DFT results

At the r2SCAN level, MgIn4Sn in P-6m2 shows an imaginary part of the interband dielectric function at 0.5 eV of 240, an imaginary part of the interband dielectric function at 0.75 eV of 111, an imaginary part of the interband dielectric function at 1 eV of 58, an imaginary part of the interband dielectric function at 1.25 eV of 39, an imaginary part of the interband dielectric function at 1.5 eV of 26 and an imaginary part of the interband dielectric function at 2 eV of 13.
According to r2SCAN, Li2Ba3PaO6 in P-3m1 has an imaginary part of the interband dielectric function at 0.5 eV of 0.01, an imaginary part of the interband dielectric function at 0.75 eV of 0.54, an imaginary part of the interband dielectric function at 1 eV of 0.59, an imaginary part of the interband dielectric function at 1.25 eV of 0.31, an imaginary part of the interband dielectric function at 1.5 eV of 0.15 and an imaginary part of the interband dielectric function at 2 eV of 0.13.
According to r2SCAN, Cr3B4 in Immm has an imaginary part of the interband dielectric function at 0.5 eV of 64, an imaginary part of the interband dielectric function at 0.75 eV of 57, an imaginary part of the interband dielectric function at 1 eV of 48, an imaginary part of the interband dielectric function at 1.25 eV of 34, an imaginary part of the interband dielectric function at 1.5 eV of 28 and an imaginary part of the interband dielectric function at 2 eV of 24.
At the r2SCAN level, AgCa4In3 in #123 shows an imaginary part of the interband dielectric function at 0.5 eV of 49, an imaginary part of the interband dielectric function at 0.75 eV of 24, an imaginary part of the interband dielectric function at 1 eV of 14, an imaginary part of the interband dielectric function at 1.25 eV of 13, an imaginary part of the interband dielectric function at 1.5 eV of 15 and an imaginary part of the interband dielectric function at 2 eV of 8.4.